Calculated properties

We ran DFT (r2SCAN) on P substituting for Al at the coincidence interface of Al3Sc(111) with Si-terminated 3C-SiC(111) (most stable site, one solute atom per 1.16 nm², matched at 4:13 surface cells, rotated by 13.9°, SiC strained by 4.1% and 4.1%) (remark: an idealized interface, with no sites tried inside the SiC) and found that its shortest P-Si distance from the solute is 2.29 Å, its shortest P-Al distance from the solute is 2.48 Å, its shortest P-Sc distance from the solute is 2.74 Å, its Bader charge of the P solute is -2.00 e, its Hirshfeld magnetic moment of the P solute is 0.00 μB and its Voronoi volume of the P solute is 17.7 Å³.